Calculated properties

- wurtzite aluminum nitride (P6_3mc, No. 186), hafnium–germanium complex (Hf_Al–Ge_Al), charge +1, spin 1/2, about C1 symmetry, nucleus: Al with 4 N at 1.88 to 1.90 Å, 5.3 Å from the atom with the most spin: HSE06 (remark: this charge is never the stable one; the isotropic part lacks core polarization) isotropic ²⁷Al hyperfine coupling a 17.3 MHz, axial ²⁷Al hyperfine coupling b (A∥ = a + 2b) 0.94 MHz
- alpha-aluminum oxide (R-3c, No. 167), calcium–carbon complex (Ca_Al–C_O), charge -1, spin 1, about C1 symmetry, nucleus: Al with 5 O at 1.87 to 2.03 Å and 1 C at 1.91 Å, 1.91 Å from the atom with the most spin: DD-PBE0 on HSE06 geometries (remark: the isotropic part lacks core polarization) isotropic ²⁷Al hyperfine coupling a -32.9 MHz, axial ²⁷Al hyperfine coupling b (A∥ = a + 2b) 1.03 MHz